First-principles data

compound & symmetry & case & theory & remark & result \\
\hline
4H-SiC & No. 186 & N-O pair (N$_{C}$–O$_{i}$), 4H polytype, charge +1, Cs symmetry, atom: the defect's O, with 1 C and 1 Si as neighbours & r²SCAN & - & Einstein frequency along the stiffest axis (all other atoms fixed) 1078 cm⁻¹; Einstein-oscillator wavenumber ν̃_E for one atom vibrating along its second-stiffest axis in an otherwise rigid lattice 521 cm⁻¹; Einstein wavenumber along the softest principal axis (all other atoms fixed) 242 cm⁻¹ \\
protonolysis reaction MoO$_{2}$I$_{2}$(g) + HCOOH(g) → MoO$_{2}$(HCOO)I(g) + HI(g) & - & - & ωB97X-D3(BJ) & - & Mo-O distance (new bond, first product) 2.14 angstrom; BO_Mayer(Mo–O) of the new bond in product 1 0.97; Hirshfeld charge q(Mo) in the first product 0.88 e; distance between the newly bonded H and I atoms in the second product 1.61 angstrom; Mayer bond order of the second product's new hydrogen–iodine bond 0.99 \\
melt-quenched amorphous InGaZnO$_{4}$ (quench rate 3 K/ps) & - & Zn atom (neighbours O at 1.97, 1.97, 2.07 and 2.14 Å; H at 1.70 Å; nearest metal Zn at 2.87 Å; 1.7 Å from the defect) at interstitial H (charge 0; as H on metal; nearest metals Zn at 1.7 Å, Zn at 1.8 Å, Ga at 2.9 Å, Zn at 3.4 Å and Zn at 3.5 Å) & LAK on r²SCAN geometries & a learned potential made the glass; the isotropic part lacks core polarization; this form is never the stable one in HSE06 & ⁶⁷Zn Fermi contact coupling constant -44.6 MHz; smallest-magnitude principal value of the ⁶⁷Zn hyperfine tensor -26.6 MHz; ⁶⁷Zn hyperfine coupling A$_{yy}$ (intermediate-magnitude principal value) -43.1 MHz; zinc-67 principal hyperfine parameter A of largest magnitude -64.2 MHz \\
sapphire (Al$_{2}$O$_{3}$) & - & P substituting for Al, charge -1, spin 1/2, about C3 symmetry, nucleus: Al with 6 O at 1.79 to 2.06 Å, 2.96 Å from the atom with the most spin, mean of 3 alike & PBEsol on HSE06 geometries & - & ²⁷Al C$_{Q}$ -3.53 MHz; spin density integrated over the atom's Voronoi cell 0.002 electrons \\